According to PBEsol, Mg2MnTeO6 (#1) (parallel magnetic moments) has a volume of 11 Å³/atom.